Simulation summary

With r2SCAN+rVV10 with HSE06 band edges, we obtain for the Pt3Sn(111)/1L-BiOI junction (remark: this method failed a lab check: a barrier's change between two contacts, against spectra) an n-type Schottky barrier height of -0.053 eV.
Calculations on Ni2P2Zr [P-3m1] with r2SCAN + SOC yield a Ni orbital moment for magnetization along the a axis of 0.015 μB.